Calculated properties

HSE06+D3(BJ) gives monoclinic CaSb2F12 in #5 a conduction-band effective mass of 0.81 m₀.

r2SCAN+D3(BJ) gives AuBO2 in C2/c a conduction-band effective mass of 0.76 m₀.

HISS gives a two-dimensional structure of trigonal Re2NiO8 in #164 (1 ML) a conduction-band effective mass of 5.19 m₀.

DFT-PBEsol gives monoclinic InCuSrS3 in #11 a conduction-band effective mass of 0.22 m₀.

sX-LDA gives monoclinic Zr2Hf3S5Se5 in #8 (remark: doubtful) a conduction-band effective mass of 0.52 m₀.

LAK predicts that orthorhombic TlHg2CsSe4 in #23 has a conduction-band effective mass of 0.33 m₀.

mTASK predicts that monoclinic TlKI2 in #12 has a conduction-band effective mass of 0.72 m₀.

DFT (LDA) gives a sheet of CdBr2 in P63mc (1 layer) a conduction-band effective mass of 0.34 m₀.

DFT-r2SCAN predicts that monoclinic In4BiLa3O12 in #6 has a conduction-band effective mass of 1.10 m₀.

DFT-r2SCAN predicts that Ga4Al3InAs6Sb2 in Cm has a conduction-band effective mass of 0.08 m₀.

DFT-HSE06 gives Cs2PoAt6 in Fm-3m a conduction-band effective mass of 0.23 m₀.

HSE06+D3(BJ) predicts that rhombohedral BiSbSeTe2 in #166 has a conduction-band effective mass of 0.10 m₀.